Simulation summary

CsNa₂PSe₄ (No. 121) was studied in r²SCAN+rVV10, where its Vzz at the Cs nucleus equals -3.47 ×10²¹ V/m², its cesium electric field gradient (EFG) asymmetry parameter equals 0.00, its magnitude of the Cs quadrupole coupling constant equals 0.288 MHz, its highest nuclear quadrupole resonance frequency of cesium equals 0.062 MHz, its Vzz at the Na nucleus equals 1.09 ×10²¹ V/m² and its sodium electric field gradient (EFG) asymmetry parameter equals 0.00.

TiTa₃Cr₈ (No. 156) was studied in DFT-r2SCAN, where its Vzz at the Ti nucleus equals 0.51 ×10²¹ V/m², its titanium electric field gradient (EFG) asymmetry parameter equals 0.00, its magnitude of the Ti quadrupole coupling constant equals 3.02 MHz and its highest nuclear quadrupole resonance frequency of titanium equals 0.647 MHz.

K₂AgS₈O₂₆ (No. 2) was studied in DFT-r2SCAN, where its Vzz at the K nucleus equals 1.28 ×10²¹ V/m², its potassium electric field gradient (EFG) asymmetry parameter equals 0.67, its magnitude of the K quadrupole coupling constant equals 1.87 MHz, its highest nuclear quadrupole resonance frequency of potassium equals 1.00 MHz, its Vzz at the Ag nucleus equals -2.60 ×10²¹ V/m² and its silver electric field gradient (EFG) asymmetry parameter equals 0.60.

Within DFT-r2SCAN, Sc₂ZrNi₂ (No. 127) is found to have a Vzz at the Sc nucleus of 2.44 ×10²¹ V/m², a scandium electric field gradient (EFG) asymmetry parameter of 0.69, a magnitude of the Sc quadrupole coupling constant of 13.0 MHz, a highest nuclear quadrupole resonance frequency of scandium of 2.64 MHz, a Vzz at the Zr nucleus of 4.45 ×10²¹ V/m² and a zirconium electric field gradient (EFG) asymmetry parameter of 0.00.

Ba₂ErInS₅ (No. 36) was studied in r²SCAN+rVV10, where its Vzz at the In nucleus equals 11.8 ×10²¹ V/m², its indium electric field gradient (EFG) asymmetry parameter equals 0.78, its magnitude of the In quadrupole coupling constant equals 220 MHz and its highest nuclear quadrupole resonance frequency of indium equals 34.8 MHz.

ordered K₀.₅Li₀.₅AlCl₄ (No. 148) was studied in r²SCAN+rVV10, where its Vzz at the K nucleus equals 0.039 ×10²¹ V/m², its potassium electric field gradient (EFG) asymmetry parameter equals 0.00, its magnitude of the K quadrupole coupling constant equals 0.057 MHz, its highest nuclear quadrupole resonance frequency of potassium equals 0.029 MHz, its Vzz at the Li nucleus equals -0.01 ×10²¹ V/m² and its lithium electric field gradient (EFG) asymmetry parameter equals 0.00.

Zr₄ZnGa (No. 97) was studied in DFT-r2SCAN, where its Vzz at the Zr nucleus equals -5.10 ×10²¹ V/m², its zirconium electric field gradient (EFG) asymmetry parameter equals 0.60, its magnitude of the Zr quadrupole coupling constant equals 21.7 MHz, its highest nuclear quadrupole resonance frequency of zirconium equals 6.13 MHz, its Vzz at the Zn nucleus equals 4.18 ×10²¹ V/m² and its zinc electric field gradient (EFG) asymmetry parameter equals 0.00.

Ca₂ZnSi₃ (No. 69) was studied in DFT-r2SCAN, where its Vzz at the Zn nucleus equals 4.13 ×10²¹ V/m², its zinc electric field gradient (EFG) asymmetry parameter equals 0.07, its magnitude of the Zn quadrupole coupling constant equals 12.2 MHz and its highest nuclear quadrupole resonance frequency of zinc equals 3.65 MHz.

Ti2Zn3 (I4/mmm) was studied in DFT-r2SCAN, where its Vzz at the Ti nucleus equals 1.70 ×10²¹ V/m², its titanium electric field gradient (EFG) asymmetry parameter equals 0.00, its magnitude of the Ti quadrupole coupling constant equals 10.1 MHz and its highest nuclear quadrupole resonance frequency of titanium equals 2.17 MHz.

Within DFT-r2SCAN, Y₅BS₄ (No. 87) is found to have a Vzz at the B nucleus of 0.49 ×10²¹ V/m², a boron electric field gradient (EFG) asymmetry parameter of 0.00, a magnitude of the B quadrupole coupling constant of 0.481 MHz, a highest nuclear quadrupole resonance frequency of boron of 0.241 MHz, a Vzz at the S nucleus of 1.38 ×10²¹ V/m² and a sulfur electric field gradient (EFG) asymmetry parameter of 0.46.

Within r²SCAN+rVV10, AgBiGe₂Se₆ (No. 15) is found to have a Vzz at the Ag nucleus of -14.5 ×10²¹ V/m², a silver electric field gradient (EFG) asymmetry parameter of 0.31, a Vzz at the Bi nucleus of -5.06 ×10²¹ V/m², a bismuth electric field gradient (EFG) asymmetry parameter of 0.29, a magnitude of the Bi quadrupole coupling constant of 51.7 MHz and a highest nuclear quadrupole resonance frequency of bismuth of 8.55 MHz.

Within DFT-r2SCAN, Sc2Ga3Sn3 (Pmmm) is found to have a Vzz at the Sc nucleus of -0.38 ×10²¹ V/m², a scandium electric field gradient (EFG) asymmetry parameter of 0.74, a magnitude of the Sc quadrupole coupling constant of 2.02 MHz and a highest nuclear quadrupole resonance frequency of scandium of 0.407 MHz.

Within r²SCAN+rVV10, lead oxalate (No. 2) is found to have a Vzz at the Pb nucleus of -12.3 ×10²¹ V/m² and a lead electric field gradient (EFG) asymmetry parameter of 0.72.

Within DFT-r2SCAN, Ti₄ZnC₂Sb (No. 187) is found to have a Vzz at the Sb nucleus of -28.5 ×10²¹ V/m², an antimony electric field gradient (EFG) asymmetry parameter of 0.00, a magnitude of the Sb quadrupole coupling constant of 375 MHz and a highest nuclear quadrupole resonance frequency of antimony of 112 MHz.

Cu2InVS4 (Ama2) was studied in DFT-r2SCAN, where its Vzz at the In nucleus equals -4.03 ×10²¹ V/m², its indium electric field gradient (EFG) asymmetry parameter equals 0.11, its magnitude of the In quadrupole coupling constant equals 75.3 MHz, its highest nuclear quadrupole resonance frequency of indium equals 12.5 MHz, its Vzz at the V nucleus equals -0.64 ×10²¹ V/m² and its vanadium electric field gradient (EFG) asymmetry parameter equals 0.43.

Within r²SCAN+U, Tl₂AcPu₃O₁₂ (No. 12) is found to have a Vzz at the Tl nucleus of -8.33 ×10²¹ V/m², a thallium electric field gradient (EFG) asymmetry parameter of 0.57, a Vzz at the Ac nucleus of -29.5 ×10²¹ V/m² and an actinium electric field gradient (EFG) asymmetry parameter of 0.34.

Rb₂PaO₄ (No. 139) was studied in DFT-r2SCAN, where its Vzz at the Rb nucleus equals -1.24 ×10²¹ V/m², its rubidium electric field gradient (EFG) asymmetry parameter equals 0.00, its magnitude of the Rb quadrupole coupling constant equals 3.99 MHz and its highest nuclear quadrupole resonance frequency of rubidium equals 1.99 MHz.

FeGeOS (No. 29) was studied in DFT-r2SCAN, where its Vzz at the O nucleus equals -8.33 ×10²¹ V/m², its oxygen electric field gradient (EFG) asymmetry parameter equals 0.80, its magnitude of the O quadrupole coupling constant equals 5.16 MHz, its highest nuclear quadrupole resonance frequency of oxygen equals 1.41 MHz, its Vzz at the S nucleus equals 4.13 ×10²¹ V/m² and its sulfur electric field gradient (EFG) asymmetry parameter equals 0.32.

Within r²SCAN+rVV10, metatelluric acid (No. 7) is found to have a Vzz at the Te nucleus of -10.7 ×10²¹ V/m² and a tellurium electric field gradient (EFG) asymmetry parameter of 0.21.

Within DFT-r2SCAN, Ba2CuZn2P3 (P63/mmc) is found to have a Vzz at the Ba nucleus of -8.95 ×10²¹ V/m², a barium electric field gradient (EFG) asymmetry parameter of 0.00, a magnitude of the Ba quadrupole coupling constant of 51.0 MHz, a highest nuclear quadrupole resonance frequency of barium of 25.5 MHz, a Vzz at the Cu nucleus of 13.1 ×10²¹ V/m² and a copper electric field gradient (EFG) asymmetry parameter of 0.00.

Within r²SCAN+rVV10, FrAgHfTe₃ (No. 11) is found to have a Vzz at the Fr nucleus of -14.2 ×10²¹ V/m², a francium electric field gradient (EFG) asymmetry parameter of 0.61, a Vzz at the Ag nucleus of 1.02 ×10²¹ V/m², a silver electric field gradient (EFG) asymmetry parameter of 0.64, a Vzz at the Hf nucleus of -11.4 ×10²¹ V/m² and a hafnium electric field gradient (EFG) asymmetry parameter of 0.17.

Within DFT-r2SCAN, NdMgNi4 (F-43m) is found to have a Vzz at the Nd nucleus of 0.00 ×10²¹ V/m², a Vzz at the Mg nucleus of 0.00 ×10²¹ V/m², a Vzz at the Ni nucleus of -1.65 ×10²¹ V/m², a nickel electric field gradient (EFG) asymmetry parameter of 0.00, a magnitude of the Ni quadrupole coupling constant of 6.46 MHz and a highest nuclear quadrupole resonance frequency of nickel of 3.23 MHz.

RbLaMnWO₆ (No. 4) was studied in r²SCAN+U, where its Vzz at the Rb nucleus equals 1.89 ×10²¹ V/m², its rubidium electric field gradient (EFG) asymmetry parameter equals 0.78, its magnitude of the Rb quadrupole coupling constant equals 6.11 MHz, its highest nuclear quadrupole resonance frequency of rubidium equals 3.35 MHz, its Vzz at the La nucleus equals -9.64 ×10²¹ V/m² and its lanthanum electric field gradient (EFG) asymmetry parameter equals 0.35.

TcC₃O₃Cl (No. 217) was studied in r²SCAN+rVV10, where its Vzz at the O nucleus equals 0.75 ×10²¹ V/m², its oxygen electric field gradient (EFG) asymmetry parameter equals 0.71, its magnitude of the O quadrupole coupling constant equals 0.461 MHz, its highest nuclear quadrupole resonance frequency of oxygen equals 0.128 MHz, its Vzz at the Cl nucleus equals -5.28 ×10²¹ V/m² and its chlorine electric field gradient (EFG) asymmetry parameter equals 0.00.